LiSb2Te4 [R-3m] was studied in r²SCAN+D4, where its ρ equals 6.01 g/cm3, its energy relative to the most stable decomposition products equals 30 meV atom⁻¹ and its N(E_F) equals 0.38 per eV per atom.
rhombohedral MgIn2N2 (magnesium indium nitride) [R-3m] was studied in DFT (r2SCAN), where its ρ equals 6.45 g/cm3, its energy relative to the most stable decomposition products equals 14 meV atom⁻¹ and its E_coh equals 3.56 eV/atom.
Within r²SCAN0, monoclinic RbBa7Sr8O16 (rubidium barium strontium oxide) [C2/m] is found to have a ρ of 5.50 g/cm3 and an energy relative to the most stable decomposition products of 75 meV atom⁻¹.
tetragonal ZnGa2SiSb4 [I-42m] was studied in r²SCAN+rVV10, where its ρ equals 5.38 g/cm3, its energy relative to the most stable decomposition products equals 21 meV atom⁻¹ and its E_coh equals 3.07 eV/atom.
trigonal Ti3WRh2 intermetallic [P-3m1] was studied in DFT (r2SCAN), where its ρ equals 9.88 g/cm3, its energy relative to the most stable decomposition products equals 17 meV atom⁻¹, its E_coh equals 6.08 eV/atom and its N(E_F) equals 0.25 per eV per atom.
Within r²SCAN+U, monoclinic Li4Ni3Fe3W2O16 [Cm] is found to have a ρ of 5.76 g/cm3 and an energy relative to the most stable decomposition products of 63 meV atom⁻¹.
Within DFT (r2SCAN), Ba3Rh7B2 [R-3m] is found to have a ρ of 9.14 g/cm3, an energy relative to the most stable decomposition products of -10 meV atom⁻¹, an E_coh of 5.07 eV/atom and a N(E_F) of 0.52 per eV per atom.
cubic CePdBi intermetallic [F-43m] was studied in r²SCAN+rVV10, where its ρ equals 9.51 g/cm3, its energy relative to the most stable decomposition products equals -71 meV atom⁻¹ and its E_coh equals 4.78 eV/atom.
tetragonal MnPd2Cd intermetallic [I4/mmm] was studied in DFT (r2SCAN), where its ρ equals 9.93 g/cm3, its energy relative to the most stable decomposition products equals 34 meV atom⁻¹, its E_coh equals 3.59 eV/atom and its N(E_F) equals 0.19 per eV per atom.
Within DFT (r2SCAN), monoclinic ZnTeO4 [P2/c] is found to have a ρ of 6.38 g/cm3, an energy relative to the most stable decomposition products of -19 meV atom⁻¹ and an E_coh of 3.77 eV/atom.
Within DFT (r2SCAN), monoclinic Ag3PbP7 (silver lead phosphide) [P2_1/m] is found to have a ρ of 5.38 g/cm3, an energy relative to the most stable decomposition products of 14 meV atom⁻¹ and an E_coh of 3.25 eV/atom.
rhombohedral ZnBeS2 (zinc beryllium sulfide) [R3m] was studied in DFT (r2SCAN), where its ρ equals 3.39 g/cm3, its energy relative to the most stable decomposition products equals 51 meV atom⁻¹ and its E_coh equals 3.85 eV/atom.
Within DFT (r2SCAN), hexagonal TmCuAl intermetallic [P-62m] is found to have a ρ of 7.89 g/cm3, an energy relative to the most stable decomposition products of -64 meV atom⁻¹ and a N(E_F) of 0.57 per eV per atom.
TmRh3B [Pm-3m] was studied in DFT (r2SCAN), where its ρ equals 11.39 g/cm3, its energy relative to the most stable decomposition products equals -52 meV atom⁻¹ and its N(E_F) equals 0.62 per eV per atom.
Within DFT (r2SCAN), ZnIn2SnO6 [Ibca] is found to have a ρ of 6.84 g/cm3, an energy relative to the most stable decomposition products of 30 meV atom⁻¹ and an E_coh of 4.44 eV/atom.
Within r²SCAN+rVV10, monoclinic Bi3SbTe6 [P2_1/m] is found to have a ρ of 7.07 g/cm3, an energy relative to the most stable decomposition products of 43 meV atom⁻¹ and an E_coh of 2.74 eV/atom.
BaCdSbF [P4/nmm] was studied in r²SCAN+rVV10, where its ρ equals 6.36 g/cm3, its energy relative to the most stable decomposition products equals -37 meV atom⁻¹ and its E_coh equals 3.86 eV/atom.
Within DFT (r2SCAN), tetragonal Cs3Ca2I2Cl5 [I4/mmm] is found to have a ρ of 3.40 g/cm3, an energy relative to the most stable decomposition products of 0 meV atom⁻¹ and an E_coh of 3.66 eV/atom.
monoclinic Ag2CdSiTe2S2 [C2] was studied in r²SCAN+rVV10, where its ρ equals 5.42 g/cm3, its energy relative to the most stable decomposition products equals 93 meV atom⁻¹ and its E_coh equals 3.31 eV/atom.
tetragonal ReSi (rhenium silicide) [P4/nmm] was studied in DFT (r2SCAN), where its ρ equals 13.32 g/cm3, its energy relative to the most stable decomposition products equals 56 meV atom⁻¹, its E_coh equals 6.39 eV/atom and its N(E_F) equals 0.43 per eV per atom. Experiment gives ReSi (cubic, P213) a density of 13.08 g/cm³.
CdAlAsSe [Pmn21] was studied in DFT (r2SCAN), where its ρ equals 4.80 g/cm3, its energy relative to the most stable decomposition products equals -1 meV atom⁻¹ and its E_coh equals 3.21 eV/atom.
Within r²SCAN+rVV10, cubic Ba3WO6 (barium tungsten oxide) [Fm-3m] is found to have a ρ of 6.70 g/cm3, an energy relative to the most stable decomposition products of 118 meV atom⁻¹ and an E_coh of 6.11 eV/atom.
Within DFT (r2SCAN), trigonal BaBi2O6 (barium bismuth oxide) [P-31m] is found to have a ρ of 6.88 g/cm3, an energy relative to the most stable decomposition products of -10 meV atom⁻¹ and an E_coh of 4.12 eV/atom.
monoclinic Ir2Ga5 intermetallic [C2/c] was studied in DFT (r2SCAN), where its ρ equals 10.71 g/cm3, its energy relative to the most stable decomposition products equals 22 meV atom⁻¹, its E_coh equals 4.48 eV/atom and its N(E_F) equals 0.15 per eV per atom.
Within DFT (r2SCAN), trigonal Mn3Nb6O11 (manganese niobium oxide) [P-3m1] is found to have a ρ of 6.13 g/cm3, an energy relative to the most stable decomposition products of -37 meV atom⁻¹ and an E_coh of 6.35 eV/atom.
rhombohedral HgIn4As4Se [R3m] was studied in DFT (r2SCAN), where its ρ equals 6.01 g/cm3, its energy relative to the most stable decomposition products equals 5 meV atom⁻¹ and its E_coh equals 2.77 eV/atom.
Within DFT (r2SCAN), B1 YC is found to have a ρ of 5.09 g/cm3, an E_coh of 5.95 eV/atom and a N(E_F) of 0.793 per eV per atom.
Within DFT (r2SCAN), orthorhombic YHf44B90 (yttrium hafnium boride) [Cmmm] is found to have a ρ of 11.05 g/cm3, an energy relative to the most stable decomposition products of 0 meV atom⁻¹, an E_coh of 7.29 eV/atom and a N(E_F) of 0.08 per eV per atom.
orthorhombic Y2SbS [Pnma] was studied in DFT (PBEsol), where its ρ equals 5.45 g/cm3, its energy relative to the most stable decomposition products equals 26 meV atom⁻¹ and its N(E_F) equals 0.35 per eV per atom.
monoclinic Pb2HfZrO6 (lead hafnium zirconium oxide) [Cm] was studied in DFT (r2SCAN), where its ρ equals 8.93 g/cm3, its energy relative to the most stable decomposition products equals 33 meV atom⁻¹ and its E_coh equals 6.20 eV/atom.
monoclinic Ni15Ti4O24 (nickel titanium oxide) [Cm] was studied in DFT (r2SCAN), where its ρ equals 5.63 g/cm3, its energy relative to the most stable decomposition products equals 90 meV atom⁻¹ and its E_coh equals 5.33 eV/atom.
monoclinic Zr4BN3 [C2/m] was studied in DFT (r2SCAN), where its ρ equals 6.84 g/cm3, its energy relative to the most stable decomposition products equals 43 meV atom⁻¹, its E_coh equals 7.06 eV/atom and its N(E_F) equals 0.26 per eV per atom.